First-principles data

Within r²SCAN, monoclinic CdZn2Sn3S3Se3 in Cm is found to have an average volume per atom of 27.2 A^3/atom.